Simulation summary

With DFT (LDA), we obtain for the (110) surface of MoGeSi in I4mm (6.8 Å film) a mean distance to the nearest neighbour of 2.553 Å, a distance between the film's outermost nuclei of 4.818 Å and a shortest distance between two atoms of 2.497 Å.
With DFT-PBEsol, we obtain for the (10-11) facet of PtTe in R-3m, No. 166 (film 13.5 angstroms in thickness) a mean distance to the nearest neighbour of 2.571 Å, a distance between the film's outermost nuclei of 14.01 Å and a shortest distance between two atoms of 2.557 Å.
Calculations on an atomically thin sheet of MnPSe3 in C2/m, No. 12 (1 layer thick) with rVV10 (remark: not the ground state) yield a mean distance to the nearest neighbour of 2.340 Å, a height between the outermost atoms of 3.443 Å and a lattice constant a of 6.422 Å.
Calculations on the (100) facet of CaMn2Pb2 in I4/mmm, No. 139 (film 6.8 angstroms in thickness) with DFT-PBE (remark: not the ground state) yield a mean distance to the nearest neighbour of 2.768 Å, a distance between the film's outermost nuclei of 4.941 Å and a shortest distance between two atoms of 2.642 Å.
With PBE+D3(BJ), we obtain for an atomically thin sheet of 3R-GaSe (1 layer thick) a mean distance to the nearest neighbour of 2.462 Å, a height between the outermost atoms of 4.811 Å and a lattice constant a of 3.770 Å.
With DFT-PBEsol, we obtain for the (110) facet of HP3-SiS2 (film 7.6 angstroms in thickness) a mean distance to the nearest neighbour of 2.069 Å, a distance between the film's outermost nuclei of 7.379 Å and a shortest distance between two atoms of 1.946 Å.
With DFT-r2SCAN, we obtain for the (100) facet of HfCoNiSi2 in P4/nmm, No. 129 (film 3.7 angstroms in thickness) a mean distance to the nearest neighbour of 2.265 Å, a distance between the film's outermost nuclei of 2.668 Å and a shortest distance between two atoms of 2.185 Å.
With DFT-r2SCAN, we obtain for the (0001) facet of rhombohedral Bi (film 3.9 angstroms in thickness) a mean distance to the nearest neighbour of 3.084 Å, a distance between the film's outermost nuclei of 1.629 Å and a shortest distance between two atoms of 3.084 Å.
Calculations on a film with its surfaces parallel to the (11-20) planes of Si5C (~7 Å thick ({110} of the parent cubic lattice), outermost Si replaced by Sn) with DFT-PBE yield a mean distance to the nearest neighbour of 2.158 Å, a height between the outermost atoms of 7.445 Å and a distance from a replaced site to the nearest atom of the rest of the film of 2.609 Å.
Calculations on the (100) surface of Ti2GaSeS2 in C2 (3.5 Å film) with DFT-PBEsol yield a mean distance to the nearest neighbour of 2.440 Å, a distance between the film's outermost nuclei of 3.006 Å and a shortest distance between two atoms of 2.368 Å.
With DFT-PBEsol, we obtain for the (100) surface of SnSiO4 in Pmn21 (8.9 Å film) a mean distance to the nearest neighbour of 1.813 Å, a distance between the film's outermost nuclei of 8.243 Å and a shortest distance between two atoms of 1.643 Å.
With DFT-PBE, we obtain for a (111) film of Ag3Au (about 7 Å thick, with Mg for the outermost Ag) a mean distance to the nearest neighbour of 2.921 Å, a height between the outermost atoms of 4.932 Å and a distance from a replaced site to the nearest atom of the rest of the film of 2.931 Å.
With DFT-PBE, we obtain for the (100) surface of SrBr2 in Pnma (5.8 Å film) a mean distance to the nearest neighbour of 3.078 Å, a distance between the film's outermost nuclei of 3.120 Å and a shortest distance between two atoms of 3.078 Å.
With DFT-PBE, we obtain for the (100) surface of ZrTiSi2 in Pmn21 (3.7 Å film) a mean distance to the nearest neighbour of 2.523 Å, a distance between the film's outermost nuclei of 2.111 Å and a shortest distance between two atoms of 2.409 Å.
With DFT-r2SCAN, we obtain for the (001) facet of W2MoSi6 in C222, No. 21 (film 13.2 angstroms in thickness) a mean distance to the nearest neighbour of 2.498 Å, a distance between the film's outermost nuclei of 11.10 Å and a shortest distance between two atoms of 2.434 Å.
With DFT-PBE, we obtain for the (11-20) facet of TaNbCN in P3m1, No. 156 (film 4.5 angstroms in thickness) a mean distance to the nearest neighbour of 2.105 Å, a distance between the film's outermost nuclei of 2.817 Å and a shortest distance between two atoms of 2.033 Å.
With PBE+D3(BJ), we obtain for an atomically thin sheet of Nb2S3Te in Pmn21, No. 31 (2-layer) a mean distance to the nearest neighbour of 2.513 Å, a height between the outermost atoms of 10.04 Å and a mean spacing of the layers of 6.402 Å.
With DFT-PBE, we obtain for the (010) facet of Ga5As3Sb2 in Cm, No. 8 (film 6.3 angstroms in thickness) a mean distance to the nearest neighbour of 2.530 Å, a distance between the film's outermost nuclei of 4.910 Å and a shortest distance between two atoms of 2.471 Å.
With DFT-PBEsol, we obtain for the (11-20) surface of InGaZnO4 in R3m (5.0 Å film) a mean distance to the nearest neighbour of 1.936 Å, a distance between the film's outermost nuclei of 3.555 Å and a shortest distance between two atoms of 1.839 Å.
Calculations on the (100) facet of MgPbO2 in P4/nmm, No. 129 (film 6.4 angstroms in thickness) with DFT-PBE yield a mean distance to the nearest neighbour of 2.071 Å, a distance between the film's outermost nuclei of 5.608 Å and a shortest distance between two atoms of 1.895 Å.
With DFT-PBEsol, we obtain for the (100) facet of WMo3N2 in Imm2, No. 44 (film 6.3 angstroms in thickness) a mean distance to the nearest neighbour of 2.060 Å, a distance between the film's outermost nuclei of 4.458 Å and a shortest distance between two atoms of 1.981 Å.
Calculations on a sheet of MoTe2 in P21/m (2 layers) with r2SCAN+D3(BJ) yield a mean distance to the nearest neighbour of 2.733 Å, a height between the outermost atoms of 11.19 Å and a mean spacing of the layers of 7.093 Å.
Calculations on the (11-20) surface of HfTiN2 in P-6m2 (6.1 Å film) with DFT-PBE yield a mean distance to the nearest neighbour of 2.045 Å, a distance between the film's outermost nuclei of 4.606 Å and a shortest distance between two atoms of 1.959 Å.
With DFT-r2SCAN, we obtain for the (11-20) surface of Zn2SeTe in R3m (8.3 Å film) a mean distance to the nearest neighbour of 2.458 Å, a distance between the film's outermost nuclei of 7.004 Å and a shortest distance between two atoms of 2.389 Å.